{"formula": "MoAu", "sg": "No. 67", "xc": "BLYP", "density of states within about 0.2 eV of the Fermi energy [states/eV per atom]": 0.717, "mean magnitude of the group velocity on the Fermi surface [10⁵ m/s]": 5.008}
{"formula": "MnHfO3", "sg": "R-3", "xc": "mBEEF", "me* [m₀]": 2.17}
{"formula": "Mg3CuGa3Ge2", "sg": "P-62m", "xc": "HSE06 hybrid DFT", "formation energy from the elements [eV atom⁻¹]": -0.14}
{"formula": "NaRuF6", "sg": "No. 148", "case": "-1% biaxial strain in the (0001) plane", "xc": "r2SCAN meta-GGA", "computed Eg [eV]": 2.07}
{"formula": "Cu2InGaSe4", "sg": "I-4", "xc": "DFT (PBEsol)", "remark": "without LO-TO splitting", "maximum zone-center phonon frequency (no LO-TO splitting) [cm⁻¹]": 231}
{"formula": "D022 NbAl3", "sg": "I4/mmm", "case": "-1% uniaxial strain along [100]", "xc": "revTPSS", "average volume per atom [Å³/atom]": 15.6}
{"formula": "GaBAs2", "sg": "No. 160", "case": "+1% biaxial strain in the (10-10) plane, other dimensions held", "xc": "DFT (PBEsol)", "computed lowest direct band-gap energy E_dir [eV]": 0.243}
{"formula": "MgZn5S4Se2", "sg": "P3m1", "xc": "r2SCAN meta-GGA", "hole effective mass mh* harmonically averaged over directions [m₀]": 0.460}
{"formula": "In2S3", "sg": "R-3c", "case": "+3% shear strain between [0001] and [1-100]", "xc": "DD-r2SCANH", "computed lowest direct band-gap energy E_dir [eV]": 2.015, "expt.": "unstrained In2S3 (β, tetragonal, spinel type, I41/amd): smallest direct gap 2.03 eV"}
{"formula": "Ge2PtSe3S3", "sg": "No. 8", "xc": "r2SCAN+rVV10", "average volume per atom [Å³/atom]": 21.3}
{"formula": "B19 TiPd", "case": "+2.25% shear strain between [001] and [100]", "xc": "SevenNet-l3i5 (machine-learned potential)", "elastic strain energy [meV/atom]": 0.214, "shear stress [GPa]": 0.193}
{"formula": "Gd3YIr6Ga2", "sg": "No. 160", "xc": "r2SCAN meta-GGA", "average volume per atom [Å³/atom]": 18.0}
{"formula": "RhNi2AgAl4", "sg": "No. 123", "xc": "TM", "average volume per atom [Å³/atom]": 13.1}
{"formula": "CsTiO6I", "sg": "No. 149", "case": "-3% biaxial strain in the (0001) plane, other dimensions held", "xc": "r2SCAN meta-GGA", "frequency of the lowest Γ-point optical mode (negative values denote imaginary frequencies) [cm⁻¹]": 60.25, "average high-frequency dielectric constant": 3.326, "mean long-wavelength refractive index": 1.824, "optical anisotropy Δn (ne − no)": -0.303}
{"formula": "In2AlGaP2Sb2", "sg": "No. 8", "case": "-0.8% biaxial strain in the (010) plane", "xc": "r2SCAN meta-GGA", "average volume per atom [Å³/atom]": 26.9}
{"formula": "SrPdAuSi2", "sg": "No. 119", "xc": "r2SCAN meta-GGA", "computed Eg [eV]": 0.00}
{"formula": "KBa2SbO", "sg": "P4/mmm", "xc": "DFT (PBEsol)", "bulk modulus B0 [GPa]": 40}
{"formula": "MgSc3Pd2", "sg": "P4/mmm", "xc": "PET-MAD-S 1.6 (machine-learned potential)", "frequency of the lowest Γ-point optical mode (negative values denote imaginary frequencies) [cm⁻¹]": 77.70}
{"formula": "CaMgGa3", "sg": "No. 119", "xc": "BEEF-vdW", "frequency of the lowest Γ-point optical mode (negative values denote imaginary frequencies) [cm⁻¹]": 92.03}
{"formula": "ordered Mg0.5Zn1.5Ag", "sg": "No. 191", "xc": "HISS+SOC", "computed Eg [eV]": 0.00}
{"formula": "beta-ZrMo2O8", "case": "-2.4% uniaxial strain along [010]", "xc": "DFT (PBEsol)", "remark": "without LO-TO splitting", "maximum zone-center phonon frequency (no LO-TO splitting) [cm⁻¹]": 998}
{"formula": "KGaTe2", "sg": "No. 140", "xc": "HISS", "computed Eg [eV]": 1.73}
{"formula": "KNaBaSn", "sg": "F-43m", "xc": "DFT (PBEsol)", "computed lowest direct band-gap energy E_dir [eV]": 0.696}
{"formula": "Hg2Mg2Se3Te", "sg": "No. 115", "case": "-1.6% biaxial strain in the (100) plane", "xc": "DFT (PBEsol)", "average volume per atom [Å³/atom]": 28.4}